1. single Na atom on free-standing graphene with a 3-atom vacancy cluster (trivacancy): r2SCAN+rVV10 (remark: this method missed its lab check) depth of the deepest binding site below the free-atom energy (positive if bound) 2.42 eV, transition-state energy for penetration relative to the free atom -0.65 eV, lowest-energy-site energy with respect to bulk sodium -1.28 eV, formation energy of the pass-through transition state, referenced to bulk Na 0.48 eV, energy at the most stable site relative to an adatom on the pristine sheet -1.49 eV, energy relative to an adatom on the pristine sheet at the transition state for passing through 0.27 eV
2. monoclinic HfO2, Hf_{i}, total magnetic moment 0 μB for q = +4 and 1 μB for q = +3: DD-r2SCAN (remark: an unsure charge correction; such values missed their lab check) lattice relaxation energy in charge state +4, starting from the relaxed structure of charge state +3 0.88 eV, Huang-Rhys parameter for charge state +4, from the relaxed geometry of charge state +3 20, effective phonon energy at charge +4, +4/+3 configuration coordinate 37 meV, lattice relaxation energy in charge state +3, starting from the relaxed structure of charge state +4 0.89 eV, Huang-Rhys parameter for charge state +3, from the relaxed geometry of charge state +4 20, effective phonon energy at charge +3, +4/+3 configuration coordinate 37 meV
3. diamond cubic Si, Ni_{Si}, charge -1, spin 1/2, about Cs symmetry, nucleus: Si with 4 Si at 2.35 to 2.36 Å, 3.85 Å from the atom with the most spin, mean of 2 alike: HSE06 (remark: not the lowest state that a search found; the ground state is unsure) Voronoi spin population of the atom 0.034 electrons, atomic s spin population ρ_s (PAW sphere) 0.003 electrons, local p-channel spin population (PAW-sphere projection) 0.009 electrons, d contribution to the site's PAW-sphere spin magnetisation 0.002 electrons
4. adsorbate-free β-Ga2O3(010), reaction Ga* + 3 Hacac(g) → Ga vacancy holding 3 H + Ga(acac)3(g) at a top Ga atom (originally bonded to 3 O), 1.37 nm² surface cell: RPBE//r2SCAN+rVV10 (remark: r2SCAN+rVV10 missed its lab check on which materials etch; the surface is metastable, as it has a lower form) ΔE_overall per atom removed -3.03 eV
5. gas-phase reaction [CaEt2]2 → 2 CaEt2: a collision-limit estimate on r2SCAN-D4//PBE0-D3(BJ) (remark: not checked against measurements) log10 of the upper-bound first-order rate constant (s⁻¹) in the high-pressure limit at 200 °C -6.9, log10 of the upper-bound first-order rate constant (s⁻¹) in the high-pressure limit at 300 °C -2.3, log10 of the upper-bound first-order rate constant (s⁻¹) in the high-pressure limit at 400 °C 0.9
6. tetragonal Ge1 Pt3 in I4/mcm, #140, DFT-r2SCAN optimised crystal structure: PBEsol + Boltzmann transport with a constant mean free path (remark: the same calculation in r2SCAN missed its lab check; the lattice has imaginary phonons at 295 K in one or more functionals) ordinary R_H at 295 K (H ∥ a, low-field limit, negative if electron-like) 9.21 ×10⁻¹⁰ m³/C, normal Hall coefficient at 295 K in a weak magnetic field parallel to c (negative for n-type conduction) -23.0 ×10⁻¹⁰ m³/C, 295 K ordinary Hall coeff. (low field, avg. over directions, − for electrons, + for holes) -1.52 ×10⁻¹⁰ m³/C
7. borophosphosilicate glass (Si28B6P4O75, B:P:Si = 3:2:14), reaction P-O + H2 → P-H + H-O of one molecule with one P-O bond, one reaction site chosen for a low transition state: 1.56 Å bond, attacked P 4-fold coordinated by O, leaving O linked to 1 P and 1 Si at 152° from the bond: transition-state theory on r2SCAN+rVV10 (remark: not checked against measurements; the glass is a bond-switching model; other bonds change too; may be several orders of magnitude too high; the highest of 3 saddles; the H passes by way of another atom; rough, as the saddle's unstable mode wasn't resolved; a higher saddle may lie on the way; no tunnelling or back reaction) common logarithm of the rate constant in s⁻¹ at T = 25 °C, given a molecule neighboring the bond -10.6, log₁₀ k_eff (effective rate per bond in s⁻¹, equilibrium with 1 bar gas, 25 °C) -23.4
8. clean W(110), reacted HfCp2Cl2 (split into C10H9ClHf (on W), H (on W) and Cl (on W)), adsorbed at an areal density of 0.88/nm²: r2SCAN on r2SCAN+rVV10 geometries (remark: other products may be lower) work function after adsorption 3.26 eV
9. tetragonal (P4mm) PbZr0.5Ti0.5O3(001) sandwiched between RuO2-terminated SrRuO3(001) electrodes under short-circuit conditions, 17 cation planes thick, ending in PbO, ordered alloy, cubic perovskite SrRuO3 strained to fit the film, abrupt single-domain model: PBEsol with a finer k-mesh on r2SCAN+rVV10 geometries (remark: the same calculation in HSE06 missed its lab check; sensitive to spin) conduction-band offset from the electrode Fermi level (P away from the interface) 1.54 eV, n-type SBH (polarization into the interface) 0.48 eV, p-type Schottky barrier with polarisation pointing away from the interface 0.87 eV, hole Schottky barrier height with polarization pointing toward the interface 1.93 eV
10. a-In–Ga–Zn–O with cation ratio In:Ga:Zn = 1:3:6, O atom (bonded to 3 Ga; 3.78 Å from the defect) at interstitial H (charge -1; as a hydroxyl; nearest metals Zn at 2.5 Å, Zn at 2.5 Å, Zn at 2.6 Å, Zn at 2.8 Å and Zn at 3.0 Å): LAK on r2SCAN geometries (remark: such values missed their lab check; a learned potential made the glass; it may ionize in a larger cell; metals trap two of the electrons, and in HSE06 such forms are almost never as stable as charge +1) C_Q (e²qQ/h) of ¹⁷O 5.40 MHz
11. polar orthorhombic (Pca21) ZrO2 with Y on 12.5% of the cation sites and compensating vacancies on 3.12% of the O sites, with the dopants filling adjacent cation planes in turn, normal to the polar phase's c axis, stress-free, Zr28Y4O62 cell: HSE06 on r2SCAN+rVV10 geometries (remark: not checked against measurements; the polar phase is strongly distorted) calculated band gap E_g (counting any defect levels) 5.19 eV
12. gas-phase dissociation NC4H8 → C4H7N (SMILES C1=NCCC1) + H, parent molecule: the neutral radical of the pyrrolidino ligand: B2GP-PLYP-D3(BJ)//ωB97X-D3(BJ) (remark: not checked against measurements) bond dissociation energy D_0 1.21 eV
13. Co_W–H_ad complex in free-standing monolayer 2H-WS2: rev-vdW-DF2 (remark: not checked against measurements) formation energy when neutral (from hcp Co, H2 gas and bcc W) 3.48 eV
14. reaction TiCl* → Ti* + Cl* on Si/Ti-terminated C54-TiSi2(131) (axes a < b < c): RPBE//rev-vdW-DF2 (remark: this method puts whole depositions too far uphill) Δ_rE for separately adsorbed species 0.62 eV
15. Cu_2 on single-layer MoSe2, without surface reaction: rev-vdW-DF2 (remark: the same calculation in r2SCAN+rVV10 missed its lab check) energy of the heaped or upright form less the flat-lying form -0.10 eV
16. gas-phase reaction InF3 + H2O → InF2(OH) + HF: ωB97M-V//PBE0-D3(BJ) (remark: not checked against measurements) reaction enthalpy at 298 K 20.6 kJ mol⁻¹, reaction Gibbs energy, Δ_rG, at T = 298 K and p = 1 bar 19 kJ mol⁻¹, reaction Gibbs energy, Δ_rG, at T = 500 K and p = 1 bar 17 kJ mol⁻¹, reaction Gibbs energy, Δ_rG, at T = 700 K and p = 1 bar 15 kJ mol⁻¹
17. N-adsorbed RuAl(110) (θ = 1.0 N/nm², initially adsorbate-free surface), 1.00 nm² surface cell: r2SCAN+rVV10 (remark: from a provisional projection; r2SCAN+rVV10's magnetism here may be an artefact) ⟨ICOHP⟩ of intact Ru–Al back bonds, before modification, surface Ru sites taking up 1 added N -1.95 eV, bond-averaged ICOHP for intact back bonds from surface Ru with 1 added N to neighboring Al, after modification -1.62 eV
18. a-In–Ga–Zn–O with cation ratio In:Ga:Zn = 5:1:6, O atom (bonded to 2 In and 2 Zn; 2.45 Å from the defect) at an O vacancy holding one H (charge -1; as H on metal; the missing O was bonded to 2 In and 2 Zn; nearest metals Zn at 2.0 Å, Zn at 2.1 Å, In at 2.1 Å, In at 2.3 Å and In at 3.7 Å): r2SCAN (remark: such values missed their lab check; a learned potential made the glass; metals trap two of the electrons, and in HSE06 such forms are almost never as stable as charge +1; includes a lasting rearrangement of the glass) C_Q (e²qQ/h) of ¹⁷O -3.36 MHz, EFG tensor asymmetry 0.52
19. dissociative attachment process e + WF3Cl2 → F⁻ + WF2Cl2 in the gas phase: ωB97M-V//ωB97X-D3(BJ) (remark: not checked against measurements) thermodynamic threshold energy at 0 K 1.42 eV
20. orthorhombic Ni2 Si1 in Pnma, #62, randomly distributed substitutional Si on Ni sites, 5% of Ni sites, equivalent to 3.1 per 100 total lattice sites: PBEsol typical nearest-neighbor distance d(Si–Si) 2.96 Å, typical distance d(Si–Ni) to the closest Ni atom 2.28 Å, typical nearest-neighbor distance d(Ni–Ni) 2.51 Å
21. antiparallel bilayer of boron phosphide on MoS2 in AbA Cb stacking, atomic planes listed from the bottom, A/B/C for anions, layers strained to share one in-plane unit cell: optB86b-vdW (remark: not checked against measurements; sensitive to the choice of valence shells) energy relative to AbA Ba stacking -28.34 meV per unit cell, spacing of the atomic planes bounding the van der Waals gap 3.263 Å
22. rhombohedral Li1 Nb1 O3 in R3c, #161, LiNbO3-type, uniaxial tension along [10-10], other stress components relaxed: PBEsol (remark: not checked against measurements; the functionals may not fail in the same way) engineering tensile strain at peak stress 8.8 %
23. F_O in low-density a-InGaZnO4 (5.53 g/cm³), O site, d(Ga–O) = 1.81, 1.90 Å and d(In–O) = 2.14 Å in the defect-free cell: HISS (remark: a learned potential made the glass; not checked against measurements; one site in one model) reaction energy ΔE for V_O (charge 0) + ½F2 → filled site (charge +1) with E_F at the conduction band minimum (negative if favourable) -4.59 eV, reaction energy ΔE for V_O (charge +2) + ½F2 → filled site (charge +1) with E_F at the conduction band minimum (negative if favourable) -4.80 eV
24. bimolecular gas-phase exchange MoOCl4 + AlH(CH3)2 → MoH(O)Cl3 + Al(CH3)2Cl: PW6B95-D3(BJ)//ωB97X-D3(BJ) (remark: not checked against measurements) enthalpy of reaction at 298 K -117.0 kJ mol⁻¹